DFT results

TlGa2UBr8 (No. 10) was studied in r2SCAN+rVV10, where its mean electron mass equals 17.00 electron masses.
Within DFT (r2SCAN), CuMg2Ta2O8 (No. 15) (remark: elastically unstable) is found to have an elastic constant (C46) of 64.0 GPa.
Within r2SCAN+U+rVV10, RbV2Br8 (No. 2) is found to have a volume of 35 Å³ per atom.
Ba2Si2O5(OH)2·H2O (No. 43) was studied in r2SCAN shifted to the HSE06 gap, where its refractive index at 589 nm (along a) equals 1.62, its refractive index at 589 nm (along b) equals 1.63 and its refractive index at 589 nm (along c) equals 1.62.
Within DFT (r2SCAN), LaYCu2O2S2 (No. 99) is found to have a quadrupole coupling size (O) of 0.918 MHz and a highest NQR line (O) of 0.268 MHz.
Within DFT (r2SCAN), Co4AsP3 (No. 6) is found to have an elastic constant (C44) of 99.4 GPa, an elastic constant (C55) of 129 GPa, an elastic constant (C66) of 119 GPa, an elastic constant (C15) of -5.9 GPa, an elastic constant (C25) of -1.7 GPa and an elastic constant (C35) of 15.6 GPa.
Within DFT (r2SCAN), YScO2S (No. 99) is found to have a field gradient Vzz (Y) of 5.44 ×10²¹ V/m², a field gradient's asymmetry (Y) of 0.00, a field gradient Vzz (Sc) of 3.82 ×10²¹ V/m², a field gradient's asymmetry (Sc) of 0.00, a quadrupole coupling size (Sc) of 20.3 MHz and a highest NQR line (Sc) of 4.35 MHz.
Within r2SCAN+rVV10, β-germanium(IV) selenide (No. 14) is found to have a hole density of states mass of 3.3 m_e, an effective density of valence states at 300 K of 1.5e+20 per cm³ and a distance to the next valence band of 0.00 eV.
BaTi12S16 (No. 8) was studied in DFT (r2SCAN), where its electrons per atom (filled shells, Ba 5p) equals 6.0, its band centre from the Fermi level (filled shells, Ba 5p) equals -14.98 eV, its electrons per atom (filled shells, Ti 3d) equals 2.9, its band centre from the Fermi level (filled shells, Ti 3d) equals -2.92 eV, its electrons per atom (filled shells, S 3p) equals 4.7 and its band centre from the Fermi level (filled shells, S 3p) equals -4.79 eV.
Within r2SCAN shifted to the HSE06 gap, Na2TiO3 (No. 15) is found to have an onset of direct absorption at 1 per μm of 5.52 eV, a calculated onset above band gap of 0.13 eV, an onset of direct absorption at 10 per μm of 5.67 eV, a direct absorption at 589 nm of 0.00 per μm and an efficiency of an ideal solar cell 0.5 μm thick by direct absorption of 0.0 %.
Ba2Pt2Ga3Sn (No. 8) was studied in DFT (r2SCAN), where its bulk modulus equals 61 GPa.
ScNbFe2 (Fm-3m) was studied in DFT (r2SCAN), where its energy of formation equals 0.1 eV per atom.
Within r2SCAN+rVV10, the 99Ru Mössbauer effect in La2Ru (No. 12) is found to have an isomer shift against Ru metal (Ru) of 0.16 mm/s, a quadrupole coupling (Ru) of -0.77 mm/s, a field gradient Vzz (Ru) of -9.95 ×10²¹ V/m² and a field gradient's asymmetry (Ru) of 0.58.
KYGe2Cl8 (P-1) was studied in r2SCAN+rVV10, where its nearest neighbours (Ge–Cl) equals 2.29 Å, its nearest neighbours (Y–Cl) equals 2.60 Å and its nearest neighbours (K–Cl) equals 3.03 Å.
KOsBr6 (No. 166) was studied in r2SCAN+rVV10 shifted to the HSE06 gap, where its refractive index at long wavelengths equals 2.52, its electronic permittivity equals 6.34, its refractive index at 589 nm equals 2.52, its birefringence at long wavelengths equals 0.074, its birefringence at 589 nm equals 0.420 and its onset of direct absorption at 1 per μm equals 1.53 eV.
wurtzite-stannite Cu2HgGeS4 (Pmn21) was studied in DFT (r2SCAN), where its bulk modulus equals 76 GPa.
Mg5Pt4Cu (P4/mmm) was studied in DFT (r2SCAN), where its permittivity at 633 nm (ε1) equals -14 and its permittivity at 633 nm (ε2) equals 16.
Mn2AuGa (No. 123) was studied in DFT (r2SCAN), where its states at Fermi level with spin-orbit coupling equals 0.37 per eV per atom.
Within r2SCAN+U+rVV10 shifted to the HSE06 gap, AlVCl6 (C2/c) is found to have a refractive index at 589 nm (at 14° from c) of 1.85, a refractive index at 589 nm (at 17° from a) of 1.92 and a refractive index at 589 nm (nearly perpendicular to the ac plane) of 1.93.
K2Sc2Sb2S (I4/mmm) was studied in r2SCAN+rVV10, where its resistivity times mean free path along worst axis equals 99.9 ×10⁻¹⁶ Ω m².
Within r2SCAN+rVV10, BaSr2As (No. 160) is found to have a net moment of 0.0 μB per atom.
SmNiP (No. 194) was studied in DFT (r2SCAN), where its unscreened plasma energy of free electrons equals 3.31 eV, its least unscreened plasma energy over polarisations equals 2.44 eV, its lowest plasmon equals 16.51 eV, its sunlight absorbed by an opaque piece equals 54 %, its daylight through a 10 nm film equals 45 % and its width of hyperbolic range equals 0.05 eV.
Within r2SCAN shifted to the HSE06 gap+SOC, RbPaBi2 (No. 166) is found to have a refractive index at long wavelengths of 3.38, an electronic permittivity of 11.4, a refractive index at 589 nm of 3.43, a birefringence at long wavelengths of 0.929, a birefringence at 589 nm of 0.429 and an onset of direct absorption at 1 per μm of 1.25 eV.
Sr2SnS3F2 (Pnma) was studied in DFT (r2SCAN), where its mean electron mass equals 0.89 electron masses.
Within r2SCAN+U, Ca6MnO8 (No. 225) is found to have a gap slope with pressure of 18.0 meV/GPa, a calculated gap slope with log volume of -2.08 eV, a calculated least direct gap slope with log volume of -2.08 eV, a log moment slope with log volume of 0.39 and a hydrostatic bulk modulus of 116 GPa.
RaZrO3 (No. 221) was studied in DFT (r2SCAN), where its energy of formation equals -3.5 eV per atom.
NpHf2Se6 (C2/m) was studied in r2SCAN+rVV10, where its electron mass (at 22° from [101]) equals 1.7 m_e and its electron mass (along b) equals 3.3 m_e.
Within r2SCAN+rVV10, C14H12N2O4 (P-1) is found to have a field gradient Vzz (N) of -7.49 ×10²¹ V/m², a field gradient's asymmetry (N) of 0.23, a quadrupole coupling size (N) of 3.70 MHz and a highest NQR line (N) of 2.98 MHz.
Within r2SCAN+rVV10, Cs2SnBr5Cl (No. 107) is found to have a mean Bader charge (Cs) of 0.86 e, a mean Bader charge (Sn) of 1.85 e, a mean Bader charge (Br) of -0.58 e and a mean Bader charge (Cl) of -0.65 e.
CaCeCu2Ge2 (P-3m1) was studied in DFT (r2SCAN), where its states at the Fermi level per eV per atom of its element (Ca 3d) equals 0.048, its states at the Fermi level per eV per atom of its element (Ce 5d) equals 0.095, its states at the Fermi level per eV per atom of its element (Ce 4f) equals 1.71, its states at the Fermi level per eV per atom of its element (Cu 3d) equals 0.017, its states at the Fermi level per eV per atom of its element (Ge 4s) equals 0.002 and its states at the Fermi level per eV per atom of its element (Ge 4p) equals 0.072.
Within DFT (r2SCAN), Ba2Ag2In (P4/mbm) is found to have an absorption of a small sphere in water (400 to 700 nm) of 29 μm²/μm³ and an absorption of a small sphere in water (700 to 1350 nm) of 8.7 μm²/μm³.
PuOBr (plutonium(III) oxybromide) (No. 129) was studied in r2SCAN+U, where its mean Bader charge (Pu) equals 2.07 e, its mean Bader charge (O) equals -1.33 e and its mean Bader charge (Br) equals -0.74 e.